{"compound": "CrOSe", "space_group": "C2/m, No. 12", "method": "DFT (r2SCAN)", "maximum spin moment within an atomic sphere [Bohr magnetons]": 2.46}
{"compound": "La3MnGa3", "space_group": "C2/m, No. 12", "method": "DFT (r2SCAN)", "maximum spin moment within an atomic sphere [Bohr magnetons]": 3.99}
{"compound": "Cs3Pa2Se5F2", "space_group": "I4/mmm, No. 139", "method": "r2SCAN+rVV10", "maximum spin moment within an atomic sphere [Bohr magnetons]": 0.44}
{"compound": "BaMnS3", "space_group": "Pnma", "method": "DFT (r2SCAN)", "maximum spin moment within an atomic sphere [Bohr magnetons]": 2.92, "energy difference E_non-AM − E_AM between the most stable non-altermagnetic and altermagnetic orders [meV per magnetic atom]": -4.7}
{"compound": "LaY2Mg", "space_group": "P4/mmm, No. 123", "method": "DFT (r2SCAN)", "maximum spin moment within an atomic sphere [Bohr magnetons]": 0.34}
{"compound": "GdMgB5O10", "space_group": "P21/c, No. 14", "method": "DFT (r2SCAN)", "maximum spin moment within an atomic sphere [Bohr magnetons]": 6.87, "energy difference E_non-AM − E_AM between the most stable non-altermagnetic and altermagnetic orders [meV per magnetic atom]": 0.0}
{"compound": "KW3Cl9", "space_group": "P-31m, No. 162", "method": "r2SCAN+U", "maximum spin moment within an atomic sphere [Bohr magnetons]": 1.59, "average spin splitting in the highest 1 eV of occupied states [eV]": 0.016, "mean spin-splitting energy over the first 1 eV of the unoccupied bands [eV]": 0.010, "energy difference E_non-AM − E_AM between the most stable non-altermagnetic and altermagnetic orders [meV per magnetic atom]": -0.2}
{"compound": "LaCo2Zn", "space_group": "R-3m, No. 166", "method": "DFT (r2SCAN)", "maximum spin moment within an atomic sphere [Bohr magnetons]": 1.69}
{"compound": "CuVO(SeO3)2", "space_group": "P21/c, No. 14", "method": "r2SCAN+rVV10", "maximum spin moment within an atomic sphere [Bohr magnetons]": 0.67, "energy difference E_non-AM − E_AM between the most stable non-altermagnetic and altermagnetic orders [meV per magnetic atom]": -5.4}
{"compound": "(NH4)2ReCl6", "space_group": "Fm-3m, No. 225", "method": "r2SCAN+rVV10", "maximum spin moment within an atomic sphere [Bohr magnetons]": 1.81}
{"compound": "Fe2AlGe", "space_group": "P4/mmm, No. 123", "method": "DFT (r2SCAN)", "maximum spin moment within an atomic sphere [Bohr magnetons]": 1.91, "average spin splitting in the highest 1 eV of occupied states [eV]": 0.130, "mean spin-splitting energy over the first 1 eV of the unoccupied bands [eV]": 0.18}
{"compound": "Mn2ZrF8", "space_group": "I-4, No. 82", "method": "r2SCAN+U", "maximum spin moment within an atomic sphere [Bohr magnetons]": 4.22, "energy difference E_non-AM − E_AM between the most stable non-altermagnetic and altermagnetic orders [meV per magnetic atom]": -0.2}
{"compound": "Y3CrGa3Ge2", "space_group": "P-62m, No. 189", "method": "DFT (r2SCAN)", "maximum spin moment within an atomic sphere [Bohr magnetons]": 3.20}
{"compound": "CeNpS4", "space_group": "P4/mmm, No. 123", "method": "DFT (r2SCAN)", "maximum spin moment within an atomic sphere [Bohr magnetons]": 2.94}
{"compound": "TlAc2US6", "space_group": "R3, No. 146", "method": "r2SCAN+rVV10", "maximum spin moment within an atomic sphere [Bohr magnetons]": 1.21}
{"compound": "Y3FeTe", "space_group": "P21/m, No. 11", "method": "r2SCAN+rVV10", "maximum spin moment within an atomic sphere [Bohr magnetons]": 2.56}
{"compound": "BaRu3O9", "space_group": "P21/m, No. 11", "method": "DFT (r2SCAN)", "maximum spin moment within an atomic sphere [Bohr magnetons]": 0.98, "energy difference E_non-AM − E_AM between the most stable non-altermagnetic and altermagnetic orders [meV per magnetic atom]": -25}
{"compound": "ZnFeRhO4", "space_group": "Imma, No. 74", "method": "r2SCAN+U", "maximum spin moment within an atomic sphere [Bohr magnetons]": 4.00, "energy difference E_non-AM − E_AM between the most stable non-altermagnetic and altermagnetic orders [meV per magnetic atom]": -22}
{"compound": "rhombohedral iron(III) fluoride", "method": "r2SCAN+U", "maximum spin moment within an atomic sphere [Bohr magnetons]": 4.08, "average spin splitting in the highest 1 eV of occupied states [eV]": 0.014, "mean spin-splitting energy over the first 1 eV of the unoccupied bands [eV]": 0.003, "energy difference E_non-AM − E_AM between the most stable non-altermagnetic and altermagnetic orders [meV per magnetic atom]": 41, "experiment": "ordered moment 4.45 μB (rhombohedral, for Fe, neutron diffraction)"}
{"compound": "LiPdGaF6", "space_group": "P-31c, No. 163", "method": "DFT (r2SCAN)", "maximum spin moment within an atomic sphere [Bohr magnetons]": 1.47, "average spin splitting in the highest 1 eV of occupied states [eV]": 0.004, "mean spin-splitting energy over the first 1 eV of the unoccupied bands [eV]": 0.005, "energy difference E_non-AM − E_AM between the most stable non-altermagnetic and altermagnetic orders [meV per magnetic atom]": 2.9}
{"compound": "Sr2La2MgMnO8", "space_group": "C2/m, No. 12", "method": "r2SCAN+U", "maximum spin moment within an atomic sphere [Bohr magnetons]": 2.51}
{"compound": "SrLa3Fe4O12", "space_group": "Pm, No. 6", "method": "r2SCAN+U", "maximum spin moment within an atomic sphere [Bohr magnetons]": 3.81, "energy difference E_non-AM − E_AM between the most stable non-altermagnetic and altermagnetic orders [meV per magnetic atom]": -30}
{"compound": "CaAg2RuF8", "space_group": "P2/m", "method": "DFT (r2SCAN)", "maximum spin moment within an atomic sphere [Bohr magnetons]": 1.11}
{"compound": "MnMoN2", "space_group": "P63/mmc, No. 194", "method": "DFT (r2SCAN)", "maximum spin moment within an atomic sphere [Bohr magnetons]": 3.92, "energy difference E_non-AM − E_AM between the most stable non-altermagnetic and altermagnetic orders [meV per magnetic atom]": -148}